Task: estimate the ωB97M-V/SMD//B3LYP-D4 result for the aqueous process yielding Si(SiH3)3(OP(O)(OH)2) + H2 from H3PO4 + SiH(SiH3)3 (purely implicit solvation in pure water, undissociated molecules at 1 M) (remark: checked against only a few measurements).
Answer: change in Gibbs energy on reaction at 25 °C -34.2 kJ mol⁻¹ and change in electronic energy on reaction -41.8 kJ mol⁻¹

Task: estimate the PBE0-D3(BJ)/SMD//B3LYP-D4 result for the aqueous reaction H3PO4 + H10N6OSi4 (SMILES O[Si]12N[SiH]3N[SiH](N[SiH](N3)N1)N2) → H13N6O5PSi4 (SMILES N[SiH]1N[SiH]2N[SiH](N1)N[Si](O)(OP(=O)(O)O)N2) (purely implicit solvation in pure water, undissociated molecules at 1 M) (remark: checked against only a few measurements).
Answer: change in Gibbs energy on reaction at 25 °C -139.3 kJ mol⁻¹

Task: estimate the r2SCAN-D4/SMD//B3LYP-D4 result for the transformation of Ta(O)(OH)2(NHTa(O)(OH)2) into Ta(O)(OH)2(NH2) and Ta(O)Cl(OH)2 by reaction with HCl under aqueous conditions (purely implicit solvation in pure water, undissociated molecules at 1 M) (remark: checked against only a few measurements).
Answer: change in Gibbs energy on reaction at 25 °C -67.9 kJ mol⁻¹

Task: estimate the LC-ωPBE-D3(BJ)/SMD//B3LYP-D4 result for the aqueous reaction CH3C(O)OOH + H14F2Si10 (SMILES F[Si]1(F)[SiH]2[SiH2][SiH]3[SiH2][SiH]([SiH2]2)[SiH2][SiH]1[SiH2]3) → CH3COOH + H14F2OSi10 (SMILES F[Si]1(F)O[SiH]2[SiH2][SiH]3[SiH2][SiH]([SiH2]2)[SiH2][SiH]1[SiH2]3) (purely implicit solvation in pure water, undissociated molecules at 1 M) (remark: checked against only a few measurements).
Answer: change in Gibbs energy on reaction at 25 °C -512.7 kJ mol⁻¹

Q: What does ωB97M-V/C-PCM//B3LYP-D4 give for the aqueous reaction H8N4Si2 (SMILES N[Si]1(N)N[SiH2]N1) + H3PO4 → Si(NH2)2(NHSiH2NH2)(OP(O)(OH)2) (purely implicit solvation in pure water, undissociated molecules at 1 M) (remark: checked against only a few measurements)?
A: The change in Gibbs energy on reaction at 25 °C is -116.9 kJ mol⁻¹.

Q: What does ωB97M-V/SMD//B3LYP-D4 give for the conversion of HF and GeH(OH)3 to H2 and GeF(OH)3 in an aqueous medium (purely implicit solvation in pure water, undissociated molecules at 1 M) (remark: checked against only a few measurements; the continuum hydrates HF too weakly)?
A: The change in Gibbs energy on reaction at 25 °C is -36.8 kJ mol⁻¹ and the change in electronic energy on reaction is -30.7 kJ mol⁻¹.

Q: What does LC-ωPBE-D3(BJ)/SMD//B3LYP-D4 give for the aqueous reaction H2SO4 + Zn(OH)(OZn(OH)(H2O)2)(H2O)2 → Zn(OH)(OS(O)2(OH))(H2O)2 + Zn(OH)2(H2O)2 (undissociated molecules at 1 mol/L in pure water, no explicit solvent) (remark: checked against only a few measurements)?
A: The change in Gibbs energy on reaction at 25 °C is -80.7 kJ mol⁻¹.

Task: estimate the r2SCAN-D4/SMD//B3LYP-D4 result for the aqueous reaction CH3COOH + Si(OH)3(OSiF(OH)2) → SiF(OH)2(OC(O)(CH3)) + Si(OH)4 (purely implicit solvation in pure water, undissociated molecules at 1 M) (remark: checked against only a few measurements).
Answer: change in Gibbs energy on reaction at 25 °C 30.0 kJ mol⁻¹

Q: What does DLPNO-CCSD(T)/CBS//B3LYP-D4 plus ωB97M-V/SMD solvation give for the transformation of Hf(OH)3(NHHf(OH)3) into Hf(OH)3(NH2) and HfF(OH)3 by reaction with HF under aqueous conditions (purely implicit solvation in pure water, undissociated molecules at 1 M) (remark: checked against only a few measurements; the continuum hydrates HF too weakly)?
A: The change in Gibbs energy on reaction at 25 °C is -119.7 kJ mol⁻¹.

Task: estimate the ωB97M-V/C-PCM//B3LYP-D4 result for the aqueous reaction HCl + In(OH)2(SbH2)(H2O) → InCl(OH)2(H2O) + SbH3 (undissociated molecules at 1 mol/L in pure water, no explicit solvent) (remark: checked against only a few measurements).
Answer: change in Gibbs energy on reaction at 25 °C -33.7 kJ mol⁻¹

Task: estimate the ωB97M-V/C-PCM//B3LYP-D4 result for the conversion of H2O and Si(GeH3)2(OSiH3)2 to Si(OH)(GeH3)(OSiH3)2 and GeH4 in an aqueous medium (purely implicit solvation in pure water, undissociated molecules at 1 M) (remark: checked against only a few measurements).
Answer: change in Gibbs energy on reaction at 25 °C -114.7 kJ mol⁻¹

Task: estimate the PBE0-D3(BJ)/SMD//B3LYP-D4 result for the aqueous reaction H3PO4 + [Si(OH)3(OIn(OH)3)]⁻ → [P(O)(OH)2(OIn(OH)3)]⁻ + Si(OH)4 (purely implicit solvation in pure water, undissociated molecules at 1 M) (remark: checked against only a few measurements).
Answer: change in Gibbs energy on reaction at 25 °C -47.0 kJ mol⁻¹

Q: What does PBE0-D3(BJ)/SMD//B3LYP-D4 give for the conversion of Cl2 and Si(OH)3(SiH3) to SiCl(OH)3 and SiH3Cl in an aqueous medium (purely implicit solvation in pure water, undissociated molecules at 1 M) (remark: checked against only a few measurements)?
A: The change in Gibbs energy on reaction at 25 °C is -375.4 kJ mol⁻¹.

Q: What does DLPNO-CCSD(T)/CBS//B3LYP-D4 plus ωB97M-V/SMD solvation give for the transformation of Ti(OH)3(OHf(OH)3) into Hf(OH)3(OOH) and Ti(OH)4 by reaction with H2O2 under aqueous conditions (purely implicit solvation in pure water, undissociated molecules at 1 M) (remark: checked against only a few measurements)?
A: The change in Gibbs energy on reaction at 25 °C is 18.0 kJ mol⁻¹.

Task: estimate the PBE0-D3(BJ)/SMD//B3LYP-D4 result for the aqueous reaction HOOCCOOH + Hf(OH)3(OHf(OH)3) → Hf(OH)3(OC(O)(C(O)(OH))) + Hf(OH)4 (purely implicit solvation in pure water, undissociated molecules at 1 M) (remark: checked against only a few measurements).
Answer: change in Gibbs energy on reaction at 25 °C -3.9 kJ mol⁻¹

Q: What does ωB97M-V/C-PCM//B3LYP-D4 give for the aqueous reaction Si(OH)2(NH2)(N(SiH3)2) + H3PO4 → Si(OH)2(NH2)(OP(O)(OH)2) + SiH3(NHSiH3) (purely implicit solvation in pure water, undissociated molecules at 1 M) (remark: checked against only a few measurements)?
A: The change in Gibbs energy on reaction at 25 °C is -38.2 kJ mol⁻¹.

Task: estimate the LC-ωPBE-D3(BJ)/SMD//B3LYP-D4 result for the transformation of SiF3(OB(OH)2) into B(OH)3 and SiF3(OH) by reaction with H2O under aqueous conditions (purely implicit solvation in pure water, undissociated molecules at 1 M) (remark: checked against only a few measurements).
Answer: change in Gibbs energy on reaction at 25 °C -15.1 kJ mol⁻¹

Q: What does ωB97M-V/C-PCM//B3LYP-D4 give for the aqueous reaction HCl + Ga(OH)2(NHGa(OH)2(H2O))(H2O) → Ga(OH)2(NH2)(H2O) + GaCl(OH)2(H2O) (undissociated molecules at 1 mol/L in pure water, no explicit solvent) (remark: checked against only a few measurements)?
A: The change in Gibbs energy on reaction at 25 °C is -66.6 kJ mol⁻¹.

Q: What does LC-ωPBE-D3(BJ)/SMD//B3LYP-D4 give for the conversion of HF and SiH(OH)(SiH3)(SnH3) to SiF(OH)(SiH3)(SnH3) and H2 in an aqueous medium (purely implicit solvation in pure water, undissociated molecules at 1 M) (remark: checked against only a few measurements; the continuum hydrates HF too weakly)?
A: The change in Gibbs energy on reaction at 25 °C is -102.0 kJ mol⁻¹.

Task: estimate the LC-ωPBE-D3(BJ)/SMD//B3LYP-D4 result for the aqueous reaction H2O + H12N4O2Si4 (SMILES O[Si]1(O)N[SiH2]N[SiH2]N[SiH2]N1) → Si(OH)3(NHSiH2NHSiH2NHSiH2NH2) (undissociated molecules at 1 mol/L in pure water, no explicit solvent) (remark: checked against only a few measurements).
Answer: change in Gibbs energy on reaction at 25 °C -12.3 kJ mol⁻¹

Q: What does ωB97M-V/SMD//B3LYP-D4 give for the aqueous reaction B(NH2)2(NHB(OH)2) + H3PO4 → B(NH2)3 + P(O)(OH)2(OB(OH)2) (purely implicit solvation in pure water, undissociated molecules at 1 M) (remark: checked against only a few measurements)?
A: The change in Gibbs energy on reaction at 25 °C is -19.2 kJ mol⁻¹ and the change in electronic energy on reaction is -11.5 kJ mol⁻¹.

Task: estimate the LC-ωPBE-D3(BJ)/SMD//B3LYP-D4 result for the aqueous reaction H3PO4 + InCl2(AsH2)(H2O) → P(O)(OH)2(OInCl2(H2O)) + AsH3 (undissociated molecules at 1 mol/L in pure water, no explicit solvent) (remark: checked against only a few measurements).
Answer: change in Gibbs energy on reaction at 25 °C 1.4 kJ mol⁻¹

Task: estimate the r2SCAN-D4/SMD//B3LYP-D4 result for the aqueous reaction Si(CH3)2(NH2)(NHSiH3) + HF → SiF(CH3)2(NH2) + SiH3(NH2) (undissociated molecules at 1 mol/L in pure water, no explicit solvent) (remark: checked against only a few measurements; the continuum hydrates HF too weakly).
Answer: change in Gibbs energy on reaction at 25 °C -91.3 kJ mol⁻¹

Task: estimate the PBE0-D3(BJ)/SMD//B3LYP-D4 result for the transformation of Si(OH)3(N(SiH3)2) into SiF(OH)3 and SiH3(NHSiH3) by reaction with HF under aqueous conditions (purely implicit solvation in pure water, undissociated molecules at 1 M) (remark: checked against only a few measurements; the continuum hydrates HF too weakly).
Answer: change in Gibbs energy on reaction at 25 °C -70.1 kJ mol⁻¹